Calculated properties

Task: estimate the revTPSS result for hexagonal Ta₂P (space group #189).
Answer: electronic density of states near the Fermi level (within about 0.2 eV) 0.448 states/eV per atom

Q: What does WC give for cubic Sc₂PdAu (space group #225)?
A: The electronic density of states near the Fermi level (within about 0.2 eV) is 0.782 states/eV per atom and the mean Fermi velocity ⟨v_F⟩ is 5.166 10⁵ m/s.

Task: estimate the OFR2 result for Pt3Al (space group Pm-3m).
Answer: electronic density of states near the Fermi level (within about 0.2 eV) 0.669 states/eV per atom and mean Fermi velocity ⟨v_F⟩ 3.885 10⁵ m/s

Task: estimate the WC result for tetragonal Ti₃O₄ (space group #139).
Answer: electronic density of states near the Fermi level (within about 0.2 eV) 0.320 states/eV per atom

Q: What does DFT-LDA give for hexagonal TiSe₂ (space group #186) ((0001) in-plane biaxial strain of +0.8%)?
A: The electronic density of states near the Fermi level (within about 0.2 eV) is 0.364 states/eV per atom, the strain energy is 0.636 meV/atom and the mean in-plane stress σ_∥ (positive = tensile) is 1.000 GPa.

Q: What does DFT-LDA give for Ta2GaC MAX phase (space group P63/mmc)?
A: The electronic density of states near the Fermi level (within about 0.2 eV) is 0.372 states/eV per atom.

Task: estimate the HSE12s result for Y2CuAl (space group P4/mmm).
Answer: electronic density of states near the Fermi level (within about 0.2 eV) 0.516 states/eV per atom, mean Fermi velocity ⟨v_F⟩ 4.304 10⁵ m/s, G_VRH 41.25 GPa, Young's modulus E in the Hill approximation 102.2 GPa, second-order elastic constant C11 106.2 GPa and second-order elastic constant C12 35.93 GPa

Q: What does r2SCAN+SOC give for YNi2Si2 (space group I4/mmm) (+2% biaxial strain in the (110) plane, other dimensions held)?
A: The electronic density of states near the Fermi level (within about 0.2 eV) is 0.616 states/eV per atom, the strain energy is 11.71 meV/atom and the mean in-plane stress σ_∥ (positive = tensile) is 6.015 GPa.

Q: What does HSE give for cubic MgRuIrSn (space group #216)?
A: The electronic density of states near the Fermi level (within about 0.2 eV) is 0.223 states/eV per atom, the mean Fermi velocity ⟨v_F⟩ is 10.87 10⁵ m/s, the G_VRH is 112.0 GPa, the Young's modulus E in the Hill approximation is 281.7 GPa, the second-order elastic constant C11 is 325.6 GPa and the second-order elastic constant C12 is 127.4 GPa.

Task: estimate the v2-sregTM result for rhombohedral PbGeSi₈ (space group #160).
Answer: electronic density of states near the Fermi level (within about 0.2 eV) 0.109 states/eV per atom

Task: estimate the DFT-LDA result for RuPd5 (space group P-62m) (-1.5% uniaxial strain along [11-20]) (remark: doubtful: the average over energy may be far from the value at the Fermi level itself, and can even change the other way).
Answer: electronic density of states near the Fermi level (within about 0.2 eV) 1.916 states/eV per atom

Task: estimate the HSE result for CaZrTiPt2 (space group I-4m2).
Answer: electronic density of states near the Fermi level (within about 0.2 eV) 0.403 states/eV per atom, G_VRH 40.89 GPa, Young's modulus E in the Hill approximation 110.0 GPa, second-order elastic constant C11 182.7 GPa, second-order elastic constant C12 85.03 GPa and second-order elastic constant C13 93.21 GPa

Q: What does r²SCAN give for tetragonal Pt₂CdGa (space group #123)?
A: The electronic density of states near the Fermi level (within about 0.2 eV) is 0.282 states/eV per atom, the mean Fermi velocity ⟨v_F⟩ is 8.408 10⁵ m/s, the unscreened plasma energy averaged over polarisation directions is 6.650 eV, the Drude ħω_p (ab-plane component) is 6.217 eV, the free-carrier plasma energy in the c direction is 7.440 eV and the ρ_0λ averaged over transport directions is 12.98 10⁻¹⁶ Ω m².

Task: estimate the SCAN result for tetragonal Ti₂NiAu (space group #99) ((100) in-plane biaxial strain of +1.2%).
Answer: electronic density of states near the Fermi level (within about 0.2 eV) 0.739 states/eV per atom and mean Fermi velocity ⟨v_F⟩ 2.945 10⁵ m/s

Q: What does r2SCAN+rVV10 give for trigonal Hf₃S₄Te₂ (space group #164)?
A: The electronic density of states near the Fermi level (within about 0.2 eV) is 0.194 states/eV per atom, the G_VRH is 22.44 GPa, the Young's modulus E in the Hill approximation is 54.76 GPa, the second-order elastic constant C11 is 114.2 GPa, the second-order elastic constant C12 is 20.98 GPa and the second-order elastic constant C13 is 8.97 GPa.

Q: What does vdW-DF3-opt2 give for L12 YAl₃ (space group #221)?
A: The electronic density of states near the Fermi level (within about 0.2 eV) is 0.321 states/eV per atom and the mean Fermi velocity ⟨v_F⟩ is 7.786 10⁵ m/s.